Computed values

## P_Si + H near the HfSiO₄/Si(001) interface, top interface HfSiO₄/Si(001), no. 1, 3.2 Å on the Si side
DFT-HSE06 results
remark: one site in one model; shallow levels aren't counted; its depth differs with its charge
thermodynamically stable charge state with the Fermi level at the Si valence band maximum: 2 e
stable charge state at the Si CBM: 0.00 e

## polar orthorhombic (Pca21) ZrO2 with Al on 6.25% of the cation sites and compensating vacancies on 1.56% of the O sites, with the dopants filling adjacent cation planes in turn, normal to the polar phase's c axis, stress-free, Zr30Al2O63 cell, uniform polarization reversal with the polar and spacer layers swapping roles
DFT-r2SCAN results
remark: not checked against measurements
polarization switching barrier: 30.9 meV per formula unit
E_reversed − E_initial (dopants fixed in place): 24.0 meV per formula unit
P_s along c (ΔP/2): 40.4 μC/cm2

## gas-phase reaction Ti(OH)(OMe)3 → Ti(OH)(OMe)2 + OMe
a collision-limit estimate on ωB97M(2)//PBE0-D3(BJ) results
remark: not checked against measurements
maximum possible log10 k∞ at 200 °C, k∞ in s⁻¹: -24.3

## H-terminated Ge(001)-(2×1), reaction SiH3(g) + H* → SiH4(g) (abstraction by a radical) at a surface Ge atom, surface cell area 2.56 nm²
r2SCAN+rVV10 results
remark: not checked against measurements
energy of reaction between isolated reactants and isolated products: -0.82 eV
reaction energy ΔE, separated reactants → adsorbed products (before desorption): -1.05 eV
energy of desorption of the gaseous product: 0.23 eV

## unpassivated (110) face of rutile-structured TiO₂, ordered monolayer of the carboxylic acid C13H26O2 (R-COOH → RCOO* + H*, R = dodecyl, H* on a surface anion)
BEEF-vdW on rev-vdW-DF2 geometries results
remark: this kind of calculation missed its lab check; sensitive to the slab's thickness; at one density or more, not every molecule is bonded to the surface; at one density or more, protons moved, so the layer isn't quite the equation's product
most stable coverage by energy per molecule (among 2.61, 3.49 and 5.23): 3.49 molecules/nm²

## reaction CCHCHCHC* → CHCHCHC* + C* on Ru/Si-terminated CsCl-type RuSi(110) precovered with 14.4 Si per nm², 0.97 nm² surface supercell
harmonic transition-state theory on RPBE//rev-vdW-DF2 results
remark: the surface itself rearranges; the barrier may be too high, as the path starts above the reactants' lowest state; the layer rearranges into a higher form than its reference, and a lower one may exist
log10 of the forward rate coefficient in s⁻¹ at 200 °C: -5.8
log10 of the forward rate coefficient in s⁻¹ at 300 °C: -2.5
log10 of the forward rate coefficient in s⁻¹ at 400 °C: -0.2
log10 of the reverse rate constant in s⁻¹ at 300 °C, per site at unit coverages: 2.6

## clean (010) face of orthorhombic NiSi (Pnma, shortest axis b), surface Si atom (bonded to 4 Ni and Si, and to Hf of the adsorbate; 0.2 Å above the adsorbate-free surface's top heavy atom) beside intact adsorbed Hf(NMe2)4, coverage 0.44 × 10¹⁴ cm⁻²
RPBE ΔSCF on r2SCAN+rVV10 geometries results
remark: its lab check passed, but had no case like this; the thin slab distorts; the surface is metastable, as it has a lower form; partly dissociated, with a bond stretched by over 18%
E_B(Si 2p3/2) (E_F = 0, calibrated to one experimental line): 98.79 eV
ΔBE(Si 2p3/2) vs. the substrate peak: -0.89 eV

## hydrogenated amorphous silicon carbonitride (SiCN:H) with 21% H (modelled as Si46N32C26H28), reaction Si-H + HCl → Si-Cl + H2 of one molecule with one Si-H bond, at one 1.49 Å bond picked for a low transition state, with the attacked Si bonded to 1 H and 3 C, and the leaving H to 1 Si
r2SCAN on r2SCAN+rVV10 geometries results
remark: not checked against measurements; the glass is a bond-switching model; this glass's gap and easiest reactions may be those of defects
energy of the pre-reaction complex relative to the gas-phase molecule and the bare glass: 0.05 eV

## wurtzite-structure GaN containing 16.7 at.% zinc and 16.7 at.% zirconium relative to total cations, (0001) epitaxial film, biaxial strain of -2%, alloy modelled by one Ga₃₂Zn₈Zr₈N₄₈ SQS, spatially uniform P reversal passing through hexagonal BN-like layers
DFT-PBEsol results
remark: the same calculation in r2SCAN+rVV10 missed its lab check; real films switch at far lower fields
intrinsic switching field from the maximum slope of the energy path, forward: 35.9 MV/cm
ideal coercive field from the steepest point of the switching energy profile, backward: 35.7 MV/cm

## the reaction chd* → cyclo[CH2CHCHCHCHCH]* + H* on Ir(111) precovered with 1.9 (Cp) per nm², 1.61 nm² cell, chd: 1,3-cyclohexadiene
rev-vdW-DF2 results
remark: the layer has a lower arrangement that the search missed
C-H separation at the saddle point for the dissociating bond: 1.48 angstrom
magnitude of the imaginary frequency at the transition state in the rigid-slab approximation: 755 cm^-1
transition-state net Bader charge of the adsorbate: -0.23 e
ZPE correction to E_a,fwd: -0.12 eV

## atomic N adsorbed on GaN(10-10), with one F on each top Ga and one H on each top N, coverage 1.01 per nm²
r2SCAN+rVV10 results
remark: not checked against measurements; at best metastable, as a reacted form is lower in r2SCAN+rVV10; a bond of the surface opens
E_ads (negative for stable adsorption): -1.03 eV
E_ads (vs. ½ N₂): 3.76 eV

## ordered Hf₀.₅Zr₀.₅O₂ (space group Pc), Sc–W complex (Sc_Hf–W_Hf), polar orthorhombic phase, Hf and Zr in alternate (001) planes, charge 0, spin 1/2, about C1 symmetry, nucleus: O with 1 W at 1.96 Å, 2 Zr at 2.13 to 2.23 Å and 1 Sc at 2.49 Å, 1.96 Å from the atom with the most spin
DFT-HSE06 results
oxygen-17 hyperfine interaction tensor eigenvalue closest to zero: 5.29 MHz
oxygen-17 hyperfine interaction tensor eigenvalue with the middle absolute value: -6.28 MHz
oxygen-17 hyperfine interaction tensor eigenvalue farthest from zero: 8.04 MHz
core correction A_1c to the ¹⁷O Fermi-contact hyperfine coupling: 0.44 MHz

## intermediate for aqueous cleavage of the Ga-O bond in the GaCl₂(H₂O)-OGa(OH)₂(H₂O) cluster model of Ga₂O₃ by HF in the presence of H₃O⁺, 3 further explicit waters, etchant at 1 mol/L, its parts already together, a path on which the metal first binds the new group; at this point: with the bond whole and a new group other than water on the metal
ωB97M-V/SMD//B3LYP-D4 results
bond order (Wiberg) of the Ga–O linkage to the departing fragment: 0.55
IAO partial charge of the central Ga: 1.10 e
IAO partial charge of the leaving oxygen atom: -0.82 e
Wiberg bond index (WBI) for the new Ga-F bond: 0.49

## amorphous SiO₂ surface at a coverage of 4.1 OH per nm², B atom (in BHO; bonded to O, and to 2 O of the surface) of the adsorbed product of the step O-H* + O-B(OH)2* → (O)2B(OH)* + H2O (earlier: BCl3 binds at O-H and loses Cl as HCl, then H2O replaces the grafted group's Cl with OH, releasing HCl (twice)), coverage 0.69 × 10¹⁴ cm⁻²
r2SCAN+rVV10 results
remark: one small patch, and a learned potential made the glass; the surface is metastable, as it has a lower form; the product may have lower forms
length of the B–O bond: 1.36 angstrom
minimum adsorbate–substrate bond length d(B–O): 1.37 angstrom
B-O bond length to surface (max): 1.39 angstrom
vertical offset Δz from the highest non-H atom of the pre-adsorption surface: -0.2 angstrom

## perovskite (CaTiO₃)_8 containing 1 substitutional C at Ti positions, zero-stress equilibrium, P1 structure, pseudocubic a ≤ b ≤ c
DFT-PBEsol results
remark: the same calculation in PBEsol on the r2SCAN+rVV10 structure missed its lab check
electronic dielectric constant along a: 5.42
high-frequency dielectric constant along b: 5.39
c-axis electronic dielectric constant: 5.44

## Al₆Re (space group Cmcm), Al-rich by 0.2 at.%
r2SCAN + dilute-defect thermodynamics results
remark: this method missed its lab check on diffusion in compounds; a lower path may exist
E_a^eff (Re_i, b axis, 300 °C), formation + migration: 5.27 eV